| Compound | Case | Method | Remark | Bond length r(H–As) in the defect centre [angstrom] | Total magnetic moment (spin contribution) [μB] |
|---|---|---|---|---|---|
| cubic boron arsenide | hydrogen in an interstitial position neighboring a vacancy on the boron sublattice, charge state -2, approximately C_3v symmetry | r²SCAN | the structure may be metastable in r2SCAN; may depend on the cell's size and k-points | 1.513 | 0 |